Crystal, Case, Method, Remark, a_iso(⁷³Ge) [MHz], Anisotropic ⁷³Ge hyperfine coupling constant b (A∥ = a + 2b) [MHz]
zinc-blende Si₀.₅Ge₀.₅, "Siᵢ defect, an ordered alloy, charge +1, spin 1/2, about C1 symmetry, nucleus: Ge with 3 Si at 2.37 to 2.44 Å and 1 Ge at 2.49 Å, 3.5 Å from the atom with the most spin", r2SCAN on HSE06 geometries, this charge is never the stable one; sensitive to the k-mesh; the isotropic part lacks core polarization, -21.6, -6.21